DFT results

r2SCAN gives monoclinic Cu2NiGeSe4 (C2, monoclinic) an energy of formation of -0.29 eV per atom.
r2SCAN+rVV10 gives NpI5 (P-1) a nearest neighbours (Np–I) of 2.88 Å.
r2SCAN+rVV10 gives monoclinic Ca2LaInTe4 (P2/m, monoclinic) a nearest neighbours (Ca–Te) of 3.17 Å, a nearest neighbours (La–Te) of 3.21 Å and a nearest neighbours (In–Te) of 3.27 Å.
r2SCAN+rVV10 predicts that orthorhombic Bi2CuMnSe5 (Cmc21, orthorhombic) has a calculated band gap of 0.00 eV.
r2SCAN+rVV10 gives monoclinic C10H8Br4Cu2S8 (P21/c, monoclinic) a mean Bader charge (Cu) of 0.57 e, a mean Bader charge (C) of -0.24 e, a mean Bader charge (H) of 0.10 e, a mean Bader charge (S) of 0.36 e and a mean Bader charge (Br) of -0.60 e.
r2SCAN gives orthorhombic KY(TeO3)2 (Pnma, orthorhombic) an electrons per atom (filled shells, K 3p) of 6.0, a band centre from the valence band top (filled shells, K 3p) of -11.73 eV, an electrons per atom (filled shells, Y 4d) of 1.2, a band centre from the valence band top (filled shells, Y 4d) of -3.03 eV, an electrons per atom (filled shells, Te 5s) of 1.3 and a band centre from the valence band top (filled shells, Te 5s) of -8.06 eV.
r2SCAN+U gives monoclinic dibarium ferrite (C2/c, monoclinic) a shear modulus of 33.4 GPa, a Young's modulus of 87.8 GPa, a Poisson ratio of 0.31, a density of 5.30 g/cm³, a hydrostatic bulk modulus of 76.9 GPa and a universal anisotropy index of 0.70.
r2SCAN predicts that monoclinic CaAg3Al3 (P21/m, monoclinic) has a width of hyperbolic range of 0.00 eV and a mean interband ε2 from 800 to 2500 nm of 32.